Calculated properties

compound, symmetry, functional, result, experiment
Cu2SnO3, "Cmc21, no. 36", DFT-r2SCAN, mass density 5.86 g/cm³; energy above the lowest-energy combination of other phases 317 meV atom⁻¹; cohesive energy of the solid 4.14 eV per atom, -
KCdZn2(BO3)2F, "P-31c, no. 163", r2SCAN+rVV10, mass density 4.27 g/cm³; energy above the lowest-energy combination of other phases -11 meV atom⁻¹; cohesive energy of the solid 4.98 eV per atom, -
MgAl2O4, "Imma, no. 74", DFT-r2SCAN, mass density 3.64 g/cm³; energy above the lowest-energy combination of other phases 39 meV atom⁻¹; cohesive energy of the solid 6.11 eV per atom, "MgAl2O4 (Fd-3m): cohesive energy = 6.101 eV per atom; MgAl2O4 (spinel, Fd-3m): density = 3.6 g/cm³ (298 K)"
TaNb12In3, "Fm-3, no. 202", DFT-r2SCAN, mass density 9.16 g/cm³; energy above the lowest-energy combination of other phases -8 meV atom⁻¹; cohesive energy of the solid 5.85 eV per atom; DOS at EF 1.10 per eV per atom, -
PrRu2Ge2, I4/mmm, r2SCAN+rVV10, mass density 8.87 g/cm³; energy above the lowest-energy combination of other phases -117 meV atom⁻¹; DOS at EF 0.41 per eV per atom, -
LaOBr, "P4/nmm, no. 129", DFT-r2SCAN, mass density 5.94 g/cm³; energy above the lowest-energy combination of other phases -161 meV atom⁻¹; cohesive energy of the solid 6.00 eV per atom, "density = 6.11 g/cm³ (PbFCl type, X-ray density from lattice constants, X-ray diffraction)"
MgBeTe2, "I-42d, no. 122", r2SCAN+rVV10, mass density 4.37 g/cm³; energy above the lowest-energy combination of other phases 38 meV atom⁻¹; cohesive energy of the solid 3.38 eV per atom, -
Ti3Ru4Si, "Im-3m, no. 229", DFT-r2SCAN, mass density 8.66 g/cm³; energy above the lowest-energy combination of other phases 19 meV atom⁻¹; cohesive energy of the solid 6.37 eV per atom; DOS at EF 0.11 per eV per atom, -
Cu2MgIn2S5, C2221, vdW-DF-cx, mass density 4.21 g/cm³; energy above the lowest-energy combination of other phases 25 meV atom⁻¹, -
AuScS2, "R-3m, no. 166", r2SCAN+rVV10, mass density 5.68 g/cm³; cohesive energy of the solid 4.91 eV per atom, -
CuPS3, "P42/mnm, no. 136", DFT-r2SCAN, mass density 3.01 g/cm³; energy above the lowest-energy combination of other phases -7 meV atom⁻¹; cohesive energy of the solid 3.54 eV per atom, -
CsErZnTe3, "Cmcm, no. 63", DFT-r2SCAN, mass density 5.70 g/cm³; energy above the lowest-energy combination of other phases -27 meV atom⁻¹, "density = 5.916 g/cm³ (orthorhombic, 153 K, calculated from X-ray cell)"
Na3MoN3, "Cc, no. 9", DFT-r2SCAN, mass density 3.26 g/cm³; energy above the lowest-energy combination of other phases -57 meV atom⁻¹; cohesive energy of the solid 3.86 eV per atom, -
KCu3P3O8F6, "C2/c, no. 15", r2SCAN+U+rVV10, mass density 3.54 g/cm³; energy above the lowest-energy combination of other phases 30 meV atom⁻¹, -
ThPtSn, "F-43m, no. 216", DFT-r2SCAN, mass density 11.55 g/cm³; energy above the lowest-energy combination of other phases -110 meV atom⁻¹; cohesive energy of the solid 6.14 eV per atom, -
InGa2N3, Cmc21, DFT-r2SCAN, mass density 6.50 g/cm³; energy above the lowest-energy combination of other phases 12 meV atom⁻¹; cohesive energy of the solid 4.20 eV per atom, -
Ga2AlN3, Imm2, DFT-r2SCAN, mass density 5.22 g/cm³; energy above the lowest-energy combination of other phases 13 meV atom⁻¹; cohesive energy of the solid 4.91 eV per atom, -
Sr2Pd2Ge, "Fdd2, no. 43", r2SCAN+rVV10, mass density 6.51 g/cm³; energy above the lowest-energy combination of other phases -41 meV atom⁻¹; cohesive energy of the solid 4.11 eV per atom; DOS at EF 0.10 per eV per atom, -
Ti2Nb2C3, "R-3m, no. 166", DFT-PBEsol, mass density 6.51 g/cm³; energy above the lowest-energy combination of other phases 7 meV atom⁻¹; DOS at EF 0.24 per eV per atom, -
Zr8O3N2, "R-3m, no. 166", DFT-r2SCAN, mass density 6.98 g/cm³; energy above the lowest-energy combination of other phases 160 meV atom⁻¹; cohesive energy of the solid 6.72 eV per atom; DOS at EF 0.43 per eV per atom, -
W5N6, "P63/mcm, no. 193", DFT-r2SCAN, mass density 14.41 g/cm³; energy above the lowest-energy combination of other phases 10 meV atom⁻¹; cohesive energy of the solid 6.74 eV per atom; DOS at EF 0.07 per eV per atom, -
TiWCu, P4/nmm, DFT-PBEsol, mass density 11.42 g/cm³; energy above the lowest-energy combination of other phases -8 meV atom⁻¹; DOS at EF 0.53 per eV per atom, -
La2FeGaO6, "P21/c, no. 14", r2SCAN+U, mass density 6.88 g/cm³; energy above the lowest-energy combination of other phases 11 meV atom⁻¹, -
Sc6NiTe2, "P-62m, no. 189", r2SCAN+rVV10, mass density 5.03 g/cm³; energy above the lowest-energy combination of other phases -15 meV atom⁻¹; cohesive energy of the solid 4.67 eV per atom; DOS at EF 1.07 per eV per atom, -